DFT results

compound	case	functional	remark	result
amorphous SrTiO3	reaction Sr-O + HF → Sr-F + H-O of one molecule with one Sr-O bond, at one 2.65 Å bond picked as typical, with the attacked Sr bonded to 7 O, and the leaving O to 1 Ti and 3 Sr at angles of 101°, 116° and 125° to the bond	PBE0-D3(BJ) on r2SCAN+rVV10 geometries	a learned potential made the glass	theoretical gap of the cell at Γ (before the molecule comes) 5.25 eV
amorphous Si$_{40}$O$_{40}$N$_{18}$C$_{10}$H$_{14}$ cell representing SiOCN with 11 at.% H	reaction Si-O + CH3OH → Si-OCH3 + H-O of one molecule with one Si-O bond, single typical site: bond length 1.6 Å, Si under attack with 3 O and 1 C neighbors, departing O with 2 Si neighbors and a bond angle of 120°	PBE0-D3(BJ) on r2SCAN+rVV10 geometries	the glass is a bond-switching model	theoretical gap of the cell at Γ (before the molecule comes) 6.46 eV; theoretical gap of the cell at Γ (with the molecule beside it, before it reacts) 6.42 eV